Calculated properties

| crystal | symmetry | case | functional | remark | result |
|---|---|---|---|---|---|
| AgGaTe2 (silver gallium telluride) | R3m | (11-20)-oriented surface, 8.9 Å film | PBEsol | - | γ_surf 0.17 J/m2 |
| Hf2Ta3 | - | (001) film, about 9 Å thick ({433} on the underlying cubic axes), with Zr for the outermost Hf | PBEsol | - | vacuum work function 3.35 eV |
| CrIr2 | Cmcm | (001) surface, 10.6 Å film | r2SCAN+rVV10 | - | γ_surf 3.20 J/m2 |
| LiMgFeO3 | C2 | neutral Mg vacancy, 36-atom cell, from the pure elements | r2SCAN+rVV10 | - | E_f 6.10 eV |
| L21 SnRu2Zr | - | neutral ruthenium-on-tin antisite (RuSn), 32-atom cell, from the pure elements | rev-vdW-DF2 | doubtful: it includes the strain energy of another functional's geometry | E_f 3.09 eV |
| Ga2SiSe | I-42d | - | HSE06 | - | polycrystalline shear modulus in the Voigt-Reuss-Hill approximation 37.87 GPa; E_VRH 94.59 GPa; elastic stiffness constant C11 95.57 GPa; elastic stiffness constant C12 47.04 GPa; elastic stiffness constant C13 44.21 GPa; elastic stiffness constant C33 103.4 GPa |
| cadmium zinc oxide CdZn2O3 | Pm | - | DD-r2SCANH | - | calculated largest gap near EF 2.063 eV; calculated ε(lowest unoccupied) − ε(highest occupied) 2.063 eV |
| Pt5Se7Te3 | P1 | tellurium-site bromine (BrTe) (site 3 of 3), 1 in 6 | rVV10 | - | ΔE_sub 0.21 eV |